compound	space group	method	bulk elastic modulus [GPa]
barium magnesium pyrophosphate (BaMgP₂O₇)	No. 14	r2SCAN	64